First-principles data

PBEsol ΔSCF on r²SCAN geometries predicts that Be$_\text{B}$ in hexagonal BN (at the measured lattice, charge -1, atom: N with 2 B at 1.40 Å and 1 Be at 1.55 Å, 1.5 Å from the defect) (remark: such values missed their lab check) has a N 1s core-level shift relative to the perfect crystal of -2.42 eV.

PBEsol ΔSCF on HSE06 geometries predicts that an N atom (bonded to 4 Si at 1.75 to 1.99 Å; 2.8 Å from the defect's centre; 4.2 Å into the amorphous Si3N4 from the interface at the N face (000-1) of Al0.25Ga0.75N) at interstitial H (charge +1; 4.7 Å into the amorphous Si3N4 from the interface at the N face (000-1) of Al0.25Ga0.75N) in a stack of Si$_{3}$N$_{4}$ on polar-face Al$_{0.25}$Ga$_{0.75}$N (remark: atoms' shifts narrowly missed their lab check; one small model of the interface; includes this model's interface dipole) has an E$_{B}$(N 1s) − ⟨E$_{B}$⟩(N 1s inside defect-free Al$_{0.25}$Ga$_{0.75}$N) of 1.80 eV, an initial-state contribution to the N 1s core-level shift relative to the mean line position inside defect-free Al$_{0.25}$Ga$_{0.75}$N of 1.18 eV and a total N 1s BE shift minus its initial-state part (ref. mean line inside defect-free Al$_{0.25}$Ga$_{0.75}$N) of 0.62 eV.